First-principles data

Calculations on Zr₂NbC in P6̄m2 with SevenNet-0 (machine-learned potential) yield a formation energy of -0.41 eV per atom.